Q: What does transition-state theory on ωB97M-V//r2SCAN+rVV10 give for the reaction O-[C3H9Si]* + Ru(EtCp)(dmpd) → O-Ru(EtCp)* + [C3H9Si]dmpd (Ru(EtCp)(dmpd) = (2,4-dimethylpentadienyl)(ethylcyclopentadienyl)ruthenium) at a full inhibitor layer of (dimethylamino)trimethylsilane (bound by SiMe3(NMe2) + H* → SiC3H9* + C2H7N; 0.7 per nm²) on amorphous SiO2 with a methylated surface, used as a model of SiOCH, having 2.8 Si-CH3 and 1.4 OH per square nanometer (1.45 nm² cell, gas at 10 Pa) (remark: not checked against measurements; one patch of a glass that a learned potential made; the slab may have a lower form; with estimated vibrations)?
A: The log10 of the rate constant from the adsorbed state in s⁻¹ at 250 °C is -17.7.